Computed values

antiperovskite AlLu3C (Pm-3m, no. 221) by DFT-r2SCAN → reflectivity for light of wavelength 450 nm 51 %, reflectivity for light of wavelength 550 nm 43 %, reflectivity for light of wavelength 633 nm 41 %, reflectivity for light of wavelength 650 nm 41 %
tetragonal Sc4TiPd5 intermetallic (P4/mmm, no. 123) by DFT-r2SCAN → reflectivity for light of wavelength 450 nm 25 %, reflectivity for light of wavelength 550 nm 39 %, reflectivity for light of wavelength 633 nm 59 %, reflectivity for light of wavelength 650 nm 62 %
TiVMn (Imma) by DFT-r2SCAN → reflectivity for light of wavelength 450 nm 52 %, reflectivity for light of wavelength 550 nm 58 %, reflectivity for light of wavelength 633 nm 61 %, reflectivity for light of wavelength 650 nm 61 %
tetragonal Mg2Sb (magnesium antimonide) (P4/nmm, no. 129) by DFT-r2SCAN → reflectivity for light of wavelength 450 nm 49 %, reflectivity for light of wavelength 550 nm 44 %, reflectivity for light of wavelength 633 nm 44 %, reflectivity for light of wavelength 650 nm 42 %
monoclinic Ti8MoSi2 (titanium molybdenum silicide) (C2/m, no. 12) by DFT-r2SCAN → reflectivity for light of wavelength 450 nm 52 %, reflectivity for light of wavelength 550 nm 53 %, reflectivity for light of wavelength 633 nm 55 %, reflectivity for light of wavelength 650 nm 55 %
tetragonal ordered SrGa1.5Al2.5 (P-4m2, no. 115) by DFT-r2SCAN → reflectivity for light of wavelength 450 nm 65 %, reflectivity for light of wavelength 550 nm 60 %, reflectivity for light of wavelength 633 nm 59 %, reflectivity for light of wavelength 650 nm 58 %
rhombohedral BaMg2Au2Ga2 intermetallic (R-3m, no. 166) by DFT-r2SCAN → reflectivity for light of wavelength 450 nm 43 %, reflectivity for light of wavelength 550 nm 48 %, reflectivity for light of wavelength 633 nm 55 %, reflectivity for light of wavelength 650 nm 55 %
orthorhombic Ca3Ni3Ga intermetallic (Cmcm, no. 63) by DFT-r2SCAN → reflectivity for light of wavelength 450 nm 52 %, reflectivity for light of wavelength 550 nm 52 %, reflectivity for light of wavelength 633 nm 56 %, reflectivity for light of wavelength 650 nm 56 %